Formula  Functional  Remark  Result
a single Fe adatom on Ta(110)  RPBE  the same calculation in r2SCAN+rVV10 missed its lab check on barriers; functionals disagree on its spin  minimum activation energy for surface diffusion by hopping 0.463 eV
lone Fe ad-atom on Ru(0001)  PBEsol  the same calculation in r2SCAN+rVV10 missed its lab check on barriers  minimum activation energy for surface diffusion by hopping 0.305 eV
lone Au ad-atom on Cu(110)  PBEsol  the same calculation in r2SCAN+rVV10 missed its lab check on barriers  minimum activation energy for surface diffusion by hopping 0.417 eV; activation energy for adatom hopping in the second easiest direction 1.185 eV; barrier for replacement of a surface-layer atom by the adatom (exchange process) 0.373 eV
lone Si ad-atom on Rh(111)  PBEsol  the same calculation in r2SCAN+rVV10 missed its lab check on barriers  minimum activation energy for surface diffusion by hopping 0.319 eV